Calculated properties

Crystal	Symmetry	Method	Main component Vzz of the EFG tensor at Si [×10²¹ V/m²]	(Vxx − Vyy)/Vzz at the Si site
Zr3Ti3Ge2Si	No. 189	DFT (r2SCAN)	-1.58	0.00